Computed values

Hf6ZrInN8 in Fm-3m; TPSS (remark: doubtful: it includes the strain energy of another functional's geometry); mixing enthalpy with respect to Pm-3m Hf3ZrN4 and Pm-3m Hf3InN4 26.75 meV/atom